Computed values

With r2SCAN meta-GGA, we obtain for tetragonal Mg4TiGe3As8 (P-4, no. 81) a shear modulus μ of 23 GPa and an E of 60 GPa. Calculations on the (051) surface of In3Al7Sb10 (C222) with r2SCAN+rVV10 yield a surface energy σ of 0.69 J/m2. With HSEsol, we obtain for Cs20IrAs3S16F8 (Amm2) a formation energy from the elements of -1.50 eV per atom. With r2SCAN meta-GGA, we obtain for LiZn6Mo16TcO56 (P1) a magnetization of 0.00 T and a lowest energy among non-FM spin configurations, referenced to FM of -2.5 meV per magnetic atom.